First-principles data

YCuAs₂ (yttrium copper arsenide) in P4/nmm, tetragonal, r2SCAN structure by hybrid DFT (HSE06) → average Fermi velocity 13.5 ×10⁵ m/s
WF6 adsorbed on bare Ta(110), coverage 0.81 per nm², intact by r2SCAN+rVV10 (remark: at best metastable, as a reacted form is lower in r2SCAN+rVV10) → total Bader charge summed over the adsorbate atoms, net of nuclear charge -1.41 e, change in surface work function due to the adsorbate 0.28 eV, adsorbate spin magnetic moment from Hirshfeld partitioning (absolute value) 1.61 Bohr magnetons
aqueous equilibrium [TaO(OH)4(H2O)]⁻ + C3H4O4 ⇌ [TaO(C3H2O4)(OH)2(H2O)]⁻ + 2 H2O, ligand, in any protonation state: malonate by r2SCAN-D4/SMD//B3LYP-D4 with no outer waters (remark: not checked against measurements, and ωB97M-V/SMD's mean absolute error on binding constants is 8.1 log units) → decimal logarithm of the equilibrium constant K at 25 °C 12.4
elementary step Ti(NH)Br* → TiNBr* + H* at the N/Ti-terminated (100) surface of TiN by optB88-vdW//rev-vdW-DF2 (remark: this method puts whole depositions too far uphill) → reaction energy at infinite separation of the adsorbed species 0.87 eV